First-principles data

formula & space group & system & method & result \\
\hline
monoclinic VP$_{2}$O$_{7}$ & #4 & - & r2SCAN+U & gap slope with pressure 11.1 meV/GPa; computed gap slope with log volume -0.65 eV; computed least direct gap slope with log volume -0.74 eV; log moment slope with log volume 0.28; hydrostatic bulk modulus 58.1 GPa \\
La2UZrN4 & P2/m & - & HSE06 & sizes of the largest moments within atomic spheres (U) 0.94 μB \\
monoclinic CsPuGeS$_{3}$ & #11 & - & r2SCAN+rVV10 & effective density of valence states at 300 K 6.7e+20 per cm³; distance to the next valence band of its spin 0.00 eV; distance to the valence top of the other spin 0.84 eV \\
monoclinic Ti$_{3}$Co$_{2}$Si$_{4}$ (titanium cobalt silicide) & #12 & - & r²SCAN & field gradient Vzz (Co) 3.71 ×10²¹ V/m²; field gradient's asymmetry (Co) 0.74; quadrupole coupling size (Co) 37.6 MHz; highest NQR line (Co) 7.60 MHz \\
tetragonal BaNiIrGe$_{2}$ (barium nickel iridium germanide) & #119 & 193Ir Mössbauer spectroscopy & r²SCAN & isomer shift against Ir metal (Ir) 0.14 mm/s \\
orthorhombic PrSiP$_{3}$ & #33 & - & r²SCAN & electron mass (along a) 0.30 m_e; electron mass (along c) 0.73 m_e; electron mass (along b) 6.0 m_e \\
orthorhombic La-Zn compound LaZn$_{4}$ & #63 & - & r²SCAN & interband ε2 (0.5 eV) 108; interband ε2 (0.75 eV) 66; interband ε2 (1 eV) 39; interband ε2 (1.25 eV) 28; interband ε2 (1.5 eV) 19; interband ε2 (2 eV) 17 \\
BaMg4AuZn2 & R-3m & - & r²SCAN & plasma frequency 4.70 eV; rms Fermi velocity 6.90 ×10⁵ m/s; resistivity times mean free path 16.9 ×10⁻¹⁶ Ω m²; lowest plasma frequency 2.61 eV; highest plasma frequency 5.46 eV; resistivity times mean free path along best axis 12.9 ×10⁻¹⁶ Ω m² \\
orthorhombic AgPtInO$_{4}$ (silver platinum indium oxide) & #74 & - & r²SCAN & bulk over shear modulus 3.74; longitudinal sound speed 4.69 km/s; transverse sound speed 2.08 km/s; mean sound speed 2.35 km/s; Debye temperature 294 K; minimum lattice thermal conductivity 0.87 W/(m K) \\
tetragonal La-Ag compound La$_{2}$Ag & #139 & - & r²SCAN & formation energy -0.18 eV/atom \\
tetragonal Tl$_{4}$PuO$_{5}$ (thallium plutonium oxide) & #87 & - & r²SCAN & formation energy -1.55 eV/atom \\
trigonal Np$_{2}$AsON & #156 & - & r²SCAN & field gradient Vzz (As) 2.94 ×10²¹ V/m²; field gradient's asymmetry (As) 0.00; quadrupole coupling size (As) 22.1 MHz; highest NQR line (As) 11.1 MHz; field gradient Vzz (O) -1.73 ×10²¹ V/m²; field gradient's asymmetry (O) 0.00 \\